Simulation summary

Calculations on a Li(Al) center (site 4 of 4) in Al8Mo3 (C2/m) (on 1 of 24 sublattice sites) with r2SCAN yield a substitutional energy of 1.1 eV.
With r2SCAN, we obtain for a Cd(Tl) center in TlLi2 (Cmcm) (on 1 of 12 sublattice sites) a substitutional energy of 0.2 eV.
Calculations on a Co(Ru) center (next to 7 Ru and 6 Si) in Ru5Si3 (Pbam) (on 1 of 20 sublattice sites) with r2SCAN yield a substitutional energy of 0.1 eV.
With SevenNet-l3i5 (machine-learned potential), we obtain for a Zr(Ta) center (site 1 of 2) in NbTa2TiC4 (P4mm) (on 1 of 8 sublattice sites) a substitutional energy of -0.3 eV.
Calculations on a Cd(Mo) center in MoTaN (P4/nmm) (on 1 of 8 sublattice sites) with r2SCAN+SOC yield a substitutional energy of 2.9 eV.
With HSE06, we obtain for a N(O) center in lithium cuprate (C2/m) (on 1 of 12 sublattice sites) (remark: doubtful: it includes the strain energy of another functional's geometry) a substitutional energy of 5.0 eV.
With SCAN, we obtain for a Sn(Si) center in Bi2Si2O7 (C2/m) (on 1 of 6 sublattice sites) (remark: doubtful: it includes the strain energy of another functional's geometry) a substitutional energy of 5.0 eV.
With HSE06, we obtain for a Co(Pd) center (site 2 of 4) in Sn2AgPd9 (P4/mmm) (on 1 of 18 sublattice sites) a substitutional energy of 0.2 eV.
Calculations on an Au(Pt) center in Al2PtRu (P4/mmm) (on 1 of 8 sublattice sites) with PBEsol yield a substitutional energy of 1.6 eV.
Calculations on Fe substituting for Ti in MgLu2TiO6 (P21/c) (1 in 4) with HSE06 yield a substitutional energy of 6.2 eV.
With MACE-MPA-0+D3(BJ) (machine-learned potential), we obtain for an As(S) center in In2BaS2Se2 (Cccm) (on 1 of 8 sublattice sites) a substitutional energy of 2.1 eV.
Calculations on an Y(Mo) center in molybdenum phosphide (P3m1) (on 1 of 18 sublattice sites) with N12 (remark: doubtful: it includes the strain energy of another functional's geometry) yield a substitutional energy of 1.1 eV.
With N12, we obtain for a Si(Sb) center (3-fold site) in BaSb3 (C2/m) (on 1 of 24 sublattice sites) (remark: doubtful: it includes the strain energy of another functional's geometry) a substitutional energy of 0.7 eV.
With HSE06, we obtain for a Ta(W) center in Ir3W (Pm-3m) (on 1 of 8 sublattice sites) (remark: doubtful: it includes the strain energy of another functional's geometry) a substitutional energy of -2.2 eV.
Calculations on a W(Nb) center in Mo7Nb (P4/mmm) (on 1 of 4 sublattice sites) with MACE-MPA-0 (machine-learned potential) yield a substitutional energy of 0.3 eV.
With LDA, we obtain for an In(Ge) center (next to 6 Se) in ordered Sn0.5Ge0.5S0.25Se1.75 (P1) (on 1 of 4 sublattice sites) (remark: doubtful: it includes the strain energy of another functional's geometry) a substitutional energy of -0.3 eV.
Calculations on a P(Se) center (site 2 of 3) in Na2GeSe3 (P2_1/c) (on 1 of 12 sublattice sites) with r2SCAN+D3(BJ) (remark: doubtful: it includes the strain energy of another functional's geometry) yield a substitutional energy of 2.4 eV.
Calculations on a F(O) center (next to 1 Ru) in Ru2CaBa3O9 (P6_3/mmc) (on 1 of 18 sublattice sites) with r2SCAN (remark: not the ground state; doubtful: it includes the strain energy of another functional's geometry) yield a substitutional energy of -1.4 eV.
Calculations on I substituting for Te (site 2 of 2) in Ag2ZnSnSTe3 (Cm) (1 in 12) with BEEF-vdW (remark: doubtful: it includes the strain energy of another functional's geometry) yield a substitutional energy of -0.3 eV.
Calculations on a Sn(In) center in Ga4InBAs6 (P-4m2) (on 1 of 4 sublattice sites) with PBEsol yield a substitutional energy of 0.7 eV.
Calculations on a Pt(Pd) center in PdMgSrSi2 (I-4m2) (on 1 of 5 sublattice sites) with r2SCAN yield a substitutional energy of -0.5 eV.
Calculations on a Pb(Sn) center in SnCuPd2 (P4/mmm) (on 1 of 8 sublattice sites) with HSE06 (remark: doubtful: it includes the strain energy of another functional's geometry) yield a substitutional energy of 0.9 eV.
Calculations on Sn substituting for In in LiCd2InTe4 (I-42m) (1 in 4) with PBEsol+D3 (remark: doubtful) yield a substitutional energy of 0.9 eV.
With r2SCAN, we obtain for a P(O) center (site 4 of 4) in Al4SnO7 (Pmn2_1) (on 1 of 28 sublattice sites) a substitutional energy of 7.4 eV.